elpasolite Rb2KBiF6
functional: DFT (PBEsol)
harmonic average of the effective mass of holes over crystal directions: 1.890 m_0

LaGd3O6 (space group Pm)
functional: DFT (PBE)
remark: doubtful
harmonic average of the effective mass of holes over crystal directions: 1.235 m_0

TlPbCl2Br (space group Pmma)
functional: DFT (PBEsol)
harmonic average of the effective mass of holes over crystal directions: 0.384 m_0

Mg4SnSiO8 (space group P3m1), uniaxial strain ε = +1% along [0001]
functional: DFT-LDA
harmonic average of the effective mass of holes over crystal directions: 3.479 m_0
strain energy: 0.954 meV/atom
σ (uniaxial, tension positive): 2.781 GPa

YNbO4 (space group P2_1/c), (100) in-plane biaxial strain of -1.5%
functional: r2SCAN meta-GGA
harmonic average of the effective mass of holes over crystal directions: 3.129 m_0

ZnNi3O4 (space group R-3m)
functional: DFT (PBEsol)
harmonic average of the effective mass of holes over crystal directions: 1.431 m_0
maximum site-projected spin moment: 1.277 Bohr magnetons

demicheleite-(Cl) (BiSCl), (001) in-plane biaxial strain of -1%
functional: DFT-LDA
harmonic average of the effective mass of holes over crystal directions: 0.624 m_0

Cd2Al3GaS8 (space group C2), ε_biax = +4.5% in the (010) plane, all other strains zero
functional: DFT (PBEsol)
remark: doubtful
harmonic average of the effective mass of holes over crystal directions: 1.118 m_0